First-principles data

Al4As3Ga2I3 in Cm, monoclinic was studied in PET-OMat-S (machine-learned potential) (remark: doubtful: it includes the strain energy of another functional's geometry), where its energy relative to the composition-weighted average of Ga2AsI and Al2AsI in their Cm forms equals 11.08 meV atom⁻¹.